DFT results

According to DFT (r2SCAN), substitutional palladium on the nickel site (PdNi) in orthorhombic Mg₂LaNi (Cmcm) (25% Pd substitution) has a density of states within about 0.4 eV of the Fermi level of 0.576 states/eV per atom.

At the SevenNet-l3i5 (machine-learned potential) level, substitutional chlorine on the sulfur site (ClS) (site 1 of 2) in trigonal Pt₃S₂Se₄ (P3m1) (1 in every 8 substituted) (remark: doubtful: it includes the strain energy of another functional's geometry) shows a substitution energy of 0.04 eV.

According to DFT (PBE), the (10-11) ilmenite-type sodium metaniobate surface (R-3) (13.3 Å slab) (remark: doubtful: it includes the strain energy of another functional's geometry) has a surface energy of 0.67 J/m².

According to DFT (PBE), a neutral vacancy on the hafnium sublattice (VHf) in tetragonal Ti₃HfCN₃ (P4/mmm) (32-atom simulation cell) has a mean outward shift of the defect site's first shell of neighbours of 0.002 Å and a largest shift of a host atom of 0.130 Å.

According to DFT (PBEsol), substitutional sulfur on the phosphorus site (SP) (next to 4 Ga) in trigonal InGa₂P₂As (P3m1) (1 in every 8 substituted) (remark: doubtful) has a net spin moment of the cell of 0.215 μB and a largest spin moment on one atom of 0.018 μB.

At the PET-OMAD-S (machine-learned potential) level, MgZnAl8Hf2N12 (Cm) shows a shear modulus (Hill average) of 86.77 GPa, a Young's modulus (Hill average) of 223.6 GPa and a highest zone-centre vibration of the computed cell of 800.8 cm⁻¹.

According to DFT (r2SCAN), substitutional tin on the gallium site (SnGa) (site 2 of 2) in hexagonal InGa₂N₃ (P6₃mc) (1 in every 12 substituted) has a lattice constant a of 3.328 Å, a lattice constant c of 16.39 Å, a mean distance from the doped site to its 4 nearest neighbours of 2.114 Å and a change in volume per atom of 2.402 %.

According to DFT (PBEsol), the (11-20) rhombohedral BiInAsSb surface (R3m) (8.2 Å slab) has a density of states within about 0.2 eV of the Fermi level of 0.370 states/eV per atom.

At the HSE06@PBE level, monoclinic MgPb₄SnSe₅S (Pm) shows a calculated band gap of 0.45 eV.

According to PBE0@PBE, substitutional selenium on the tellurium site (SeTe) (site 3 of 6) in a sheet of Bi₃SbTe₆ (1 in every 12 substituted) has an ionization energy of 5.87 eV.

At the MACE-MPA-0 (machine-learned potential) level, the (110) gallium(III) antimonide-I surface (4.3 Å slab) shows a surface energy of 0.37 J/m².

According to DFT (PBE), neutral antisite iron on the nickel sublattice (FeNi) in tetragonal FeNi₄ (I4/m) (Fe-rich case, periodic cell with 30 atoms) has a formation energy of -0.12 eV.

At the MACE-MPA-0 (machine-learned potential) level, monoclinic In₂GeSiO₇ (Cm) shows a shear modulus (Hill average) of 51.88 GPa, a Young's modulus (Hill average) of 137.3 GPa, a Poisson's ratio (Hill average) of 0.323, a longitudinal speed of sound in a polycrystal of 6.202 km/s, a transverse speed of sound in a polycrystal of 3.172 km/s and an elastic Debye temperature of 450.5 K.

According to SCAN, the (010) surface of HfZrO4 (Pc) (15.1 Å film) (remark: doubtful: it includes the strain energy of another functional's geometry) has a surface energy of 2.07 J/m².

According to DFT (PBEsol), the (11-20) trigonal HgZnS₂ surface (P3m1) (3.9 Å slab) has an electron affinity of 3.86 eV.

According to DFT (PBEsol), the (11-20) rhombohedral CdHgZn₃S₅ surface (R3m) (7.8 Å slab) has an electron affinity of 4.29 eV.

At the hybrid DFT (HSE06) level, rhombohedral Zr₃Ge₃N₈ (R3) shows a calculated widest gap near the Fermi level of 2.372 eV and a calculated gap between filled and empty levels of 2.372 eV.

According to DFT (PBEsol), a neutral vacancy on the barium sublattice (VBa) in hexagonal KNa₄Ba (P-6m2) (36-atom supercell, referenced to the pure elements) has a formation energy of 0.56 eV.

At the rev-vdW-DF2 level, monoclinic Mo₄SSeTe₆ (Pm) shows a lattice constant a of 5.987 Å, a lattice constant b of 3.457 Å and a lattice constant c of 13.71 Å.

According to hybrid DFT (HSE06), a neutral vacancy on the oxygen sublattice (VO) (site 6 of 10) in monoclinic Ta₃SbO₁₀ (Pm) (28-atom simulation cell) has a calculated widest gap near the Fermi level of 3.231 eV and a calculated gap between filled and empty levels of 3.231 eV.

According to HSE06@PBE, the (11-20) trigonal Zn₂SSe surface (P3m1) (5.8 Å slab) has an ionization energy of 6.77 eV.

At the DFT (PBE) level, CSi5 (C2/m) shows a density of states within about 0.4 eV of the Fermi level of 0.077 states/eV per atom.

At the DFT (PBE) level, a free-standing 2D crystal of Y₂ClF shows a calculated band gap of 0.00 eV.

According to MEAM (force field), the (11-20) hexagonal CoCu surface (P-6m2) (8.6 Å slab) has a surface energy of 1.69 J/m².

According to DFT (PBE), orthorhombic Ta₃Nb₂C₅ (Immm) has a density of states within about 0.2 eV of the Fermi level of 0.330 states/eV per atom.

At the rigid-ion Morse (force field) level, monoclinic MgZnO₂ (Cm) shows a volume of 11.8 Å³ per atom.

According to revPBE, the (11-20) rhombohedral calcium carbodiimide surface (R-3m) (3.7 Å slab) has an ionization energy of 5.21 eV.

According to PBE+D3(BJ), a free-standing 2D crystal of rhombohedral diantimony trisulfide (R-3m) (1 layer thick) has an electron affinity of 5.06 eV.

According to DFT (PBE), substitutional aluminum on the silicon site (AlSi) in monoclinic Ge₃SiO₈ (C2/m) (1 in every 4 substituted) (remark: doubtful: it includes the strain energy of another functional's geometry) has a substitution energy of 0.50 eV.

At the DFT (PBEsol) level, a sheet of Nb2S3Te (Pmn21) (1 layer) (remark: doubtful) shows a work function of 5.82 eV.

According to DFT (r2SCAN), the (110) tetragonal LaPt₂Si₂ surface (P4/nmm) (4.3 Å slab) has a mean distance to the nearest neighbour of 2.522 Å, a distance between the film's outermost nuclei of 2.426 Å and a shortest distance between two atoms of 2.378 Å.

According to HSE06@PBE, a free-standing 2D crystal of monoclinic HfZrS₄ (P2/m) (3L) has a calculated band gap of 1.92 eV.